Computed values

According to PET-OMat-S (machine-learned potential), cubic Co₃CuO in Pm3̄m, #221 has a K0 of 82 GPa.
At the MACE-MPA-0 (machine-learned potential) level, orthorhombic TaWNiAl₅ in Pmm2, #25 shows a K0 of 163 GPa.
At the PET-MAD-S 1.6+D3(BJ) (machine-learned potential) level, Cd2Zn4S3Se3 in P3m1 shows a K0 of 63 GPa.
According to PET-MAD-S 1.6 (machine-learned potential), tetragonal Rh₄Zn₃Sb in I4/mmm, #139 has a K0 of 169 GPa.
According to MACE-MPA-0 (machine-learned potential), K3Na2Br5 in I4/mmm has a K0 of 16 GPa.
At the PET-OMat-S (machine-learned potential) level, orthorhombic Cr₂Ir₃Pt₃ in Fmmm, #69 shows a K0 of 221 GPa.
At the SevenNet-0 (machine-learned potential) level, tetragonal Ta₂MoWCo₈ in P4̄m2, #115 shows a K0 of 229 GPa.
According to r2SCAN, Cu2CdSiS3Se in Cm has a K0 of 78 GPa.
At the r2SCAN level, rhombohedral Mg₂LuSbO₆ in R3, #146 shows a K0 of 163 GPa.
According to PBEsol, orthorhombic IrPt₂Cu₃ in Pmmm, #47 (on the lattice of CoPt2Cu3) has a K0 of 302 GPa.
According to PBEsol, tetragonal Cu₂AuIn in P4/mmm, #123 has a K0 of 137 GPa.
According to PBEsol, 2H-carborundum has a K0 of 223 GPa. In the lab, SiC (β (3C), F-43m) shows a bulk modulus of 225 GPa (298 K, from elastic constants).
At the PET-MAD-S 1.6 (machine-learned potential) level, cubic SrMoSe₃ in Pm3̄m, #221 shows a K0 of 67 GPa.
According to MACE-MPA-0 (machine-learned potential), tetragonal Rb₅AgO₂Te in P4/mmm, #123 (on the lattice of Cs5AgO2Te) has a K0 of 9 GPa.
At the HSE06 level, orthorhombic TiV₂C₂ in Immm, #71 shows a K0 of 225 GPa.
According to SevenNet-l3i5 (machine-learned potential), monoclinic ZrScNi₇ in Cm, #8 has a K0 of 177 GPa.